bulk In2O3 (Ia-3), etch reaction 1/2 In2O3(s) + 3 HCl(g) + TMEDA(g) → InCl3(TMEDA)(g) + 1.5 H2O(g) (TMEDA = tetramethylethylenediamine) by HSE06-D3(BJ)//r2SCAN+rVV10 (remark: only r2SCAN+rVV10 has a lab check's verdict; the last uptake includes an O atom's return to its site) → total reaction energy per atom removed -2.17 eV
B-Ta2O5 (C2/c), Ce on Ta's site, with the pure elements as reservoirs by HSE (remark: a hybrid suits this metal reservoir poorly; not checked against measurements) → defect formation enthalpy with the Fermi energy at midgap 0.17 eV, favored charge state for the Fermi level at the gap center -1 e, E_form at the VBM (q = +1) 0.49 eV, E_form at the VBM (q = -1) 2.56 eV, E_form at the VBM (q = -2) 6.26 eV
Ir_6 on Si(111) terminated with 1 ML CH3, counted as one CH3 per top Si atom, lowest form found, unreacted with the surface by rev-vdW-DF2 (remark: the same calculation in r2SCAN+rVV10 missed its lab check; may include a change of the surface itself; an atom lies within the surface; includes the cost of raising sunken adatoms to the surface; a larger cell may hold a lower, longer shape; rests on an intact structure that is metastable against reacting with the surface) → average adatom–adatom binding energy per atom of the cluster, isolated-adatom reference (positive = attractive) 0.57 eV, detachment energy of one atom to an isolated adatom 1.98 eV
a-SiO2 with an OH site density of 4.1 sites/nm², octylphosphonic acid adsorbed, 2.90 nm² cell by r2SCAN+rVV10 (remark: one patch of a glass that a learned potential made; the slab has a lower form) → d_min(O_molecule–H_surface) 1.68 Å, d_min(H_molecule–O_surface) 1.87 Å, net Bader charge of the adsorbed molecule 0.05 e
gas-phase reaction HfCl4 + cyclo[OSiH2OSiH2OSiH2] → Hf(OSiH2OSiH2OSiH2Cl)Cl3, second reactant: a molecular model of a siloxane ring of three Si; surface modeled: silica by r2SCAN-D4//ωB97X-D3(BJ) (remark: not checked against measurements) → activation enthalpy ΔH‡ at 298 K for the singlet pathway from isolated reactants 44.4 kJ/mol
bare TiN(100) surface, reaction HfCl4 → HfCl3* + Cl* at a full inhibitor layer of butylphosphonic acid (bound by BuPO3H2 → PC4H10O3* + ½ H2; 5.6 per nm²), 1.78 nm² cell by r2SCAN+rVV10 (remark: not checked against measurements; from a constrained structure, not a true saddle) → transition-state energy relative to the separated reactants 7.26 eV, change in transition-state energy due to the inhibitor (inhibited − uninhibited, most favorable site on each) 9.30 eV
cobalt disilicide (Fm-3m, No. 225), free-standing (111) slab, 0.31 nm thick,, 3 atomic layers, both faces Si-terminated and cut 0.77 Å above the next Co layer by r²SCAN → density of states at the Fermi level 0.392 states/(eV atom)
wurtzite GaN with 12.5% Be and 12.5% Ti on the cation sublattice, stress-free, one quasi-random Ga36Be6Ti6N48 cell, single domain by r2SCAN+rVV10 (remark: not checked against measurements) → e33 1.06 C/m2, e31 -0.38 C/m2, e15 -0.19 C/m2, e31,f -0.74 C/m2
a-HfO2/a-SiO2 between TiN(001) electrodes with 1.7 extra O atoms per nm², O atom (bonded to 3 Hf at 2.02 to 2.12 Å; 4.2 Å into the amorphous HfO2 from the electrode's outer plane) in a stack by PBEsol ΔSCF on r2SCAN geometries (remark: atoms' shifts narrowly missed their lab check; one small model of the interface; the shift's zero is unsure by a few tenths of an eV) → ΔEB(O 1s) relative to the a-HfO2 average taken 3–5.5 Å from the metal electrode 0.20 eV, initial-state contribution to the O 1s core-level shift relative to the mean line in the amorphous HfO2 at 3 to 5.5 Å from the metal 0.21 eV, final-state term of ΔEB(O 1s) relative to the mean line 3–5.5 Å from the metal in a-HfO2 -0.01 eV
MoOBr2* on tetragonal MoSi2(110) (Mo/Si termination) by rev-vdW-DF2 → d_Mo–O of the adsorbed species 2.05 Å
polar orthorhombic (Pca21) Hf0.5Zr0.5O2 with La on 6.25% of the cation sites and compensating vacancies on 1.56% of the O sites, (001) film at +1% biaxial strain, one quasi-random Hf15Zr15La2O63 cell, single domain, axis 1 the long one and 3 along the polarization as counted from fluorite by r²SCAN (remark: not checked against measurements) → e33 -1.71 C/m2, e31 -2.56 C/m2, e32 -1.88 C/m2, e15 -0.58 C/m2, e24 0.49 C/m2
amorphous-phase InGaZnO4, In atom (bonded to 5 O; 3.87 Å from the defect) at interstitial H (charge -1; as H on metal; nearest metals Ga at 1.7 Å, Zn at 1.7 Å, Ga at 3.0 Å, In at 3.3 Å and Ga at 3.4 Å) by LAK on r2SCAN geometries (remark: such values missed their lab check, which had only other elements; a learned potential made the glass; the structure isn't a minimum in HSE06; usually not the lowest form at this charge) → nuclear quadrupole interaction constant C_Q(¹¹⁵In) -231 MHz
the gas-phase reaction SiEt(OMe)3 → Si(OMe)3 + Et by a collision-limit estimate on ωB97M(2)//PBE0-D3(BJ) (remark: not checked against measurements) → common logarithm of an upper bound on the high-pressure-limit rate constant in s⁻¹ at 200 °C -23.5, common logarithm of an upper bound on the high-pressure-limit rate constant in s⁻¹ at 300 °C -15.9, common logarithm of an upper bound on the high-pressure-limit rate constant in s⁻¹ at 400 °C -10.6
wolfram (Im-3m, No. 229), lanthanum at a substitutional site by RPBE + defect scattering theory (remark: spin-orbit coupling would change it) → dilute-limit defect resistivity per at.% 6.98 μΩ cm per at.%
N_O in amorphous Ga-Zn oxide (Ga:Zn = 1:1), at an O site originally bonded to Ga at 1.84 Å, Ga at 1.89 Å, Zn at 1.91 Å by HSE06 (relaxed in HSE06) (remark: a learned potential made the glass; not checked against measurements, and a related check on crystals missed; one site in one model) → (+/0) thermodynamic transition level below the conduction band edge 1.54 eV, (0/-) thermodynamic transition level below the conduction band edge 1.15 eV, (+/-) thermodynamic transition level above the valence band edge 1.85 eV, (+/0) thermodynamic transition level above the valence band edge 1.65 eV, (0/-) thermodynamic transition level above the valence band edge 2.04 eV
the reaction CCHCO* → CHC* + CO* on Ir(111) precovered with 4.8 CH3C per nm², 1.03 nm² cell by harmonic transition-state theory on rev-vdW-DF2 (remark: this method missed its lab check on clean surfaces' barriers) → log10 of the forward rate coefficient in s⁻¹ at 200 °C 4.6, log10 of the forward rate coefficient in s⁻¹ at 300 °C 6.2, log10 of the forward rate coefficient in s⁻¹ at 400 °C 7.4, log10 kb (s⁻¹ per site, unit coverages) at 300 °C 4.5
HfSiO4 (I41/amd), P on Si's site, net spin 1 μB at charge -4 and 0 μB at charge -5 by DD-r2SCAN (remark: it has rearranged away from the named sites; one charge is never the lowest (negative U); an unsure charge correction; such values missed their lab check) → relaxation energy in charge state -4, from the equilibrium geometry of charge state -5 2.01 eV, relaxation energy in charge state -5, from the equilibrium geometry of charge state -4 1.99 eV
on Mo(110), the step Mo(CH3C(CH2)(CH3)N)(a) → Mo(a) + CH3C(CH2)(CH3)N(a) by rev-vdW-DF2 (remark: this method missed its lab check; an earlier saddle may be higher) → reaction barrier measured from the adsorbed reactant 0.30 eV
monoclinic HfO2(-111) hydroxylated with 2.3 terminal OH, 2.3 bridging OH and 2.3 H2O per nm², etch step HCl(g) → Cl (on 1 Hf) + H (on 1 O) (HCl splitting its H-Cl bond, starting over Hf and O), 1.31 nm² cell by rev-vdW-DF2//r2SCAN+rVV10 (remark: not checked against measurements) → reaction energy from the separated reactants to the product -1.32 eV, E(lowest product found) − E(separated reactants) for the same dissociation (product bonding may differ from the equation) -1.41 eV
isolated neutral Ta–Os diatomic system, lowest electronic state found, classical scattering by the repulsive part of the potential, by centre-of-mass energy by scalar-relativistic LDA (remark: not checked against measurements) → transport cross-section σtr at E = 100 eV 4.89 Å², transport cross-section σtr at E = 300 eV 3.44 Å², transport cross-section σtr at E = 1000 eV 2.12 Å², transport cross-section σtr at E = 3000 eV 1.27 Å²
fluorinated bixbyite Y2O3(111) at a bridging F coverage of 3.1 nm⁻², etch step HF(g) → F (on 3 Y) + H (on 1 O) (HF splitting its H-F bond, starting over Y and O), 1.94 nm² cell by r2SCAN+rVV10 → ZPE correction to the reaction energy (separated reactants → product) 0.09 eV
clean alpha-phase MoO3(010) substrate after CF3COOH adsorption, coverage 0.77 per nm², intact by r2SCAN+rVV10 (remark: not checked against measurements) → adsorption energy E_ads (negative = exothermic) -0.52 eV
conversion of RuCl4* + SiCl3* to RuCl3* + SiCl4* on the Ru/Si-terminated (110) slab of RuSi in its CsCl-type phase by r2SCAN+rVV10//rev-vdW-DF2 (remark: this method puts whole depositions too far uphill) → reaction energy with each species adsorbed separately 1.08 eV
second intermediate in the aqueous cleavage of the Si-Si bond of Si(SiH3)(OH)2-SiH3 (a cluster model of silicon) by water (helped by ethylenediamine), 3 further explicit waters, etchant at 1 mol/L, associative path; at this point: with the bond broken and a new group on the center by B3LYP-D4/C-PCM → interatomic distance r(Si-Si) for the bond to the departing group 4.134 Å
the gas-phase reaction MoCl5(NMe3) → MoCl5 + NMe3 by a collision-limit estimate on CCSD(T)//PBE0-D3(BJ) (remark: not checked against measurements) → common logarithm of an upper bound on the high-pressure-limit rate constant in s⁻¹ at 200 °C 7.9, common logarithm of an upper bound on the high-pressure-limit rate constant in s⁻¹ at 300 °C 9.7, common logarithm of an upper bound on the high-pressure-limit rate constant in s⁻¹ at 400 °C 11.0
the gas-phase dissociative electron attachment e⁻ + WO2(OiPr)2 → WO(OiPr)2⁻ + O by PBE0-D3(BJ)//ωB97X-D3(BJ) (remark: not checked against measurements) → thermochemical threshold at 0 K 6.49 eV
strontium titanium trioxide (Pm-3m, No. 221), cubic perovskite structure, in tension along [111], other stresses relaxed by r²SCAN (remark: in r2SCAN the structure is unstable, or nearly so, even before it's strained; run without spin, though a magnetic state lies lower at the highest stress) → σ_true at 30% tensile strain 54.4 GPa, σ_true at 32.5% tensile strain 56.3 GPa, σ_true at 35% tensile strain 58.0 GPa, σ_true at 37.5% tensile strain 59.3 GPa, σ_true at 40% tensile strain 60.2 GPa, σ_true at 42.5% tensile strain 60.8 GPa
tantalum tetratelluride (P4/mcc, No. 124), r2SCAN structure by r2SCAN+SOC (remark: without dispersion, so weakly bound layers or chains may lie too far apart) → areal ballistic conductance for transport normal to the (001) plane 0.245 ×10¹⁵ S/m², areal ballistic conductance for transport normal to the (100) plane 0.121 ×10¹⁵ S/m², areal ballistic conductance for transport normal to the (110) plane 0.120 ×10¹⁵ S/m², areal ballistic conductance for transport normal to the (101) plane 0.202 ×10¹⁵ S/m², areal ballistic conductance for transport normal to the (111) plane 0.178 ×10¹⁵ S/m²
bare RuAl(110), surface Ru atom (bonded to 6 Al and 4 Ru, and to 2 C and Co of the adsorbate; 0.1 Å above the adsorbate-free surface's top heavy atom) beside reacted dicobalt hexacarbonyl tert-butylacetylene (split into C10H9Co2O4 (on Al and Ru), 2 × CO (on Ru) and H (on Ru)), coverage 1.00 per nm² by r2SCAN+rVV10 (remark: other products may be lower) → shortest Ru–Al bond 2.54 Å, longest Ru-Al bond distance 2.70 Å, shortest Ru–Ru bond 2.93 Å, largest bond length d(Ru–Ru) 3.08 Å, minimum Ru–C bond distance to the adsorbed species 2.06 Å, d_max(Ru–C_ads) 2.09 Å
MgO(100) (initially clean) + 5.7 HBr(ads) per nm², 1.41 nm² cell by HSE06//r2SCAN+rVV10 (remark: a rebuilt layer, which a real surface needn't reach) → highest occupied energy level in the top half of the slab with respect to vacuum -8.02 eV, local LUMO energy in the slab's upper half (vacuum level as zero) -2.71 eV
the reaction SiI3CH3* → CH3* + SiI3* on Si-terminated tetragonal WSi2(112) by r2SCAN+rVV10//rev-vdW-DF2 (remark: not checked against measurements) → reaction energy with each species adsorbed separately -1.45 eV
β-Si3N4(0001) substrate with reactive-site densities of 6.0 NH2/nm² and 6.0 NH/nm², reaction N-MoF5* + NH3 → N-MoF4(NH2)* + HF (co-reactant's ligand exchange; following N-H* + MoF6 → N-MoF5* + HF; the grafted Mo is bonded to one N of the surface; one surface proton has also moved), 1.50 nm² cell by r2SCAN+rVV10 → zero-point correction to E_ads before reaction 0.08 eV, zero-point vibrational contribution to the energy of reaction, from isolated reactants to isolated products -0.01 eV